DFT results

When P substituting for Si (next to 4 Si) in SnSi3 (R3m) (1 in 21) is calculated with PBE (remark: doubtful: the moment doesn't fit the electron count, so bands are partly filled on this k-mesh), the total magnetization of the cell is 0.554 μ_B and the largest local spin magnetic moment μ<sub>spin</sub> is 0.021 μ_B. When Ta-site W (W<sub>Ta</sub>) (site 1 of 2) in monoclinic LuScTa<sub>2</sub>O<sub>8</sub> (P2) (1 in 4) is calculated with PBEsol, the total magnetization of the cell is 1 μ_B and the largest local spin magnetic moment μ<sub>spin</sub> is 0.658 μ_B. When Zr-site Nb (Nb<sub>Zr</sub>) (site 1 of 2) in tetragonal ordered Hf<sub>0.25</sub>Zr<sub>0.75</sub>O<sub>2</sub> (P-4m2) (1 in 12) is calculated with PW91, the total magnetization of the cell is 1 μ_B and the largest local spin magnetic moment μ<sub>spin</sub> is 0.743 μ_B. We ran r2SCAN on Sb substituting for Ti in TiSnO4 (F-43m) (1 in 4) and found that its total magnetization of the cell is 1 μ_B and its largest local spin magnetic moment μ<sub>spin</sub> is 0.200 μ_B. We ran PBEsol on the neutral La vacancy (V<sub>La</sub>) in hexagonal lanthana (P-3m1) (30-atom cell) and found that its total magnetization of the cell is 2.996 μ_B and its largest local spin magnetic moment μ<sub>spin</sub> is 0.246 μ_B. We ran PBE+D3(BJ) on a neutral Cl vacancy in ZrPCl (P3m1) (under +0.8% of biaxial strain in the (0001) plane, 27-atom cell) (remark: doubtful) and found that its total magnetization of the cell is 0.923 μ_B. We ran PBE+D3 on the neutral Zn vacancy (V<sub>Zn</sub>) (site 1 of 2) in trigonal Mg<sub>3</sub>CdZn<sub>2</sub>O<sub>6</sub> (P3m1) (36-atom cell) (remark: doubtful: the moment doesn't fit the electron count, so bands are partly filled on this k-mesh) and found that its total magnetization of the cell is 1.74 μ_B and its largest local spin magnetic moment μ<sub>spin</sub> is 0.208 μ_B. When the neutral Si vacancy (V<sub>Si</sub>) in sinoite (disilicon dinitride oxide) (30-atom cell) is calculated with PBE, the total magnetization of the cell is 4 μ_B. When the neutral Rb vacancy (V<sub>Rb</sub>) (8-fold site) in tetragonal Rb<sub>3</sub>NbO<sub>8</sub> (I-42m) (24-atom cell) is calculated with LDA, the total magnetization of the cell is 0.999 μ_B and the largest local spin magnetic moment μ<sub>spin</sub> is 0.105 μ_B. When the neutral Ti vacancy (V<sub>Ti</sub>) in cubic titanium orthosilicate (TiSiO<sub>4</sub>) (F-43m) (24-atom cell) is calculated with PBEsol, the total magnetization of the cell is 4 μ_B and the largest local spin magnetic moment μ<sub>spin</sub> is 0.664 μ_B. We ran r2SCAN on neutral Bi on the Te site (Bi<sub>Te</sub>) (site 1 of 6) in monoclinic ScBi<sub>2</sub>SbTe<sub>6</sub> (Cm) (30-atom cell) (remark: doubtful: the moment doesn't fit the electron count, so bands are partly filled on this k-mesh) and found that its total magnetization of the cell is 0.761 μ_B and its largest local spin magnetic moment μ<sub>spin</sub> is 0.065 μ_B. When C-site N (N<sub>C</sub>) (site 2 of 3) in 6H-silicon carbide (P6<sub>3</sub>mc) (4.17% N) is calculated with PBE (remark: doubtful), the total magnetization of the cell is 0.270 μ_B and the largest local spin magnetic moment μ<sub>spin</sub> is 0.013 μ_B. When Te-site I (I<sub>Te</sub>) (site 1 of 2) in trigonal ordered W<sub>0.25</sub>Mo<sub>0.75</sub>Se<sub>1.5</sub>Te<sub>0.5</sub> (P3m1) (1 in 6) is calculated with PBEsol (remark: doubtful), the total magnetization of the cell is 0.032 μ_B and the largest local spin magnetic moment μ<sub>spin</sub> is 0.006 μ_B. We ran PBE on Si-site Al (Al<sub>Si</sub>) (site 2 of 3) in a sheet of Si<sub>3</sub>H (1 in 24) (remark: doubtful: the moment doesn't fit the electron count, so bands are partly filled on this k-mesh) and found that its total magnetization of the cell is 0.554 μ_B and its largest local spin magnetic moment μ<sub>spin</sub> is 0.089 μ_B. We ran SCAN on O-site N (N<sub>O</sub>) (next to 2 Mg and 4 Zn) in tetragonal Mg<sub>2</sub>ZnO<sub>3</sub> (I4/mmm) (under +0.75% of biaxial strain in the (001) plane, 6.67% N) (remark: doubtful) and found that its total magnetization of the cell is 1 μ_B. When the neutral Al vacancy (V<sub>Al</sub>) (site 2 of 6) in monoclinic GaAl<sub>6</sub>As<sub>5</sub>Sb<sub>2</sub> (Cm) (42-atom cell) is calculated with PBEsol (remark: doubtful), the total magnetization of the cell is 0.242 μ_B and the largest local spin magnetic moment μ<sub>spin</sub> is 0.040 μ_B. When the neutral Si vacancy (V<sub>Si</sub>) in tetragonal ordered Sn<sub>0.5</sub>Si<sub>0.5</sub>O<sub>2</sub> (P-42<sub>1</sub>m) (24-atom cell) is calculated with LDA (remark: doubtful: the moment doesn't fit the electron count, so bands are partly filled on this k-mesh), the total magnetization of the cell is 2.602 μ_B and the largest local spin magnetic moment μ<sub>spin</sub> is 0.510 μ_B. We ran PBEsol on Si-site Bi (Bi<sub>Si</sub>) in monoclinic ordered Sn<sub>0.5</sub>Si<sub>0.5</sub>SSe (C2) (under +3% of biaxial strain in the (001) plane ({110} on the underlying tetragonal axes), 1 in 5) and found that its total magnetization of the cell is 1 μ_B and its largest local spin magnetic moment μ<sub>spin</sub> is 0.148 μ_B. When In substituting for Ge in GeSi2N4 (Imma) (1 in 4) is calculated with LAK (remark: doubtful: the moment doesn't fit the electron count, so bands are partly filled on this k-mesh), the total magnetization of the cell is 0.511 μ_B and the largest local spin magnetic moment μ<sub>spin</sub> is 0.078 μ_B. When Al substituting for Si (site 1 of 2) in alpha-Si3N4 (P31c) (1 in 12) is calculated with PW91 (remark: doubtful), the total magnetization of the cell is 0.450 μ_B and the largest local spin magnetic moment μ<sub>spin</sub> is 0.090 μ_B. When the neutral Mg vacancy (V<sub>Mg</sub>) (site 1 of 2) in tetragonal ordered MgSn<sub>0.5</sub>Si<sub>0.5</sub>N<sub>2</sub> (I-4) (32-atom cell) is calculated with LDA, the total magnetization of the cell is 2 μ_B and the largest local spin magnetic moment μ<sub>spin</sub> is 0.319 μ_B. We ran LDA on the neutral B vacancy (V<sub>B</sub>) in tetragonal BSbO<sub>4</sub> (I-4) (24-atom cell) and found that its total magnetization of the cell is 3 μ_B and its largest local spin magnetic moment μ<sub>spin</sub> is 0.366 μ_B. We ran rev-vdW-DF2 on C substituting for N (site 5 of 6) in AlBN2 (Cm) (1 in 18) (remark: doubtful) and found that its total magnetization of the cell is 1 μ_B. When the neutral Mo vacancy (V<sub>Mo</sub>) in hexagonal ordered W<sub>0.75</sub>Mo<sub>0.25</sub>S<sub>2</sub> (P-6m2) (48-atom cell) is calculated with PBE+D3(BJ) (remark: doubtful: the moment doesn't fit the electron count, so bands are partly filled on this k-mesh), the total magnetization of the cell is 1.763 μ_B and the largest local spin magnetic moment μ<sub>spin</sub> is 0.239 μ_B.